TlTa2S4 (space group R-3m) / r2SCAN+rVV10 / theoretical bandgap energy: 0.00 eV
orthorhombic lithium disilicate (Li2Si2O5) (space group Ccc2) / DFT-HSE06 / theoretical bandgap energy: 7.17 eV
orthorhombic bismuth selenochloride (BiSeCl) (space group Pnma) / r2SCAN+rVV10 / theoretical bandgap energy: 1.64 eV
orthorhombic Li7AuN2 (space group Cmmm), start: r²SCAN / GW (G0W0@r2SCAN) / theoretical bandgap energy: 0.57 eV
triclinic CaTeF6 (space group P1) / DFT-HSE06 / theoretical bandgap energy: 6.53 eV
Pd2MnIn (space group Fm-3m) / DFT-r2SCAN / theoretical bandgap energy: 0.00 eV
monoclinic YCI (space group C2/m) / r2SCAN+rVV10 / theoretical bandgap energy: 0.00 eV [expt.: band gap = 0 eV (a metal, no gap)]
trigonal Ca3Cu2Be2As4 (space group P-3m1) / r2SCAN+rVV10 / theoretical bandgap energy: 0.00 eV
tetragonal K2TeBr2Cl4 (space group I4/m) / DD-r2SCANH with spin-orbit coupling / theoretical bandgap energy: 3.80 eV
monoclinic IrSiS (space group P2_1/c) / DFT-HSE06 / theoretical bandgap energy: 1.81 eV
tetragonal AgInGeS4 (space group I-4) / DFT-r2SCAN / theoretical bandgap energy: 1.86 eV
NaIOF4 (space group I4) / DD-r2SCANH with spin-orbit coupling / theoretical bandgap energy: 10.55 eV
Cs2PtC2 (space group P-3m1) / DFT-r2SCAN / theoretical bandgap energy: 1.37 eV
tetragonal AlAsS4 (space group I-4) / DFT-HSE06 / theoretical bandgap energy: 2.46 eV
rocksalt terbium arsenide / r2SCAN+rVV10 (remark: 4f levels left out) / theoretical bandgap energy: 0.00 eV
Sn4O(PO4)2 (space group P21) / DFT-HSE06 / theoretical bandgap energy: 3.63 eV